crystal; symmetry; theory; result
Zr3NiSi3; #12; r²SCAN; formation energy -1.0 eV/atom
L12 CrNi3; -; PET-OMat-S (machine-learned potential); "longitudinal speed of sound in a polycrystal 6.022 km/s; transverse speed of sound in a polycrystal 3.375 km/s; elastic Debye temperature 501.3 K"
Fe2PtNi2; P4mm; LDA; "density of states within about 0.4 eV of the Fermi level 1.049 states/eV per atom; spin polarisation near the Fermi level -35.88 %; largest spin moment on one atom 2.634 μB"
ZnHfO3; #148; HSE; electron effective mass 0.41 m_e